First-principles data

Be3MgCd2Se6 [C2] was studied in HSE06 (remark: doubtful: it includes the strain energy of another functional's geometry), where its ΔE_mix vs. P-4m2 BeMgSe2 and P-4m2 BeCdSe2 equals -0.740 meV per atom.